Simulation summary

compound, space group, functional, computed smallest direct gap [eV]
GeSi₁₃, No. 160, rev-vdW-DF2, 1.422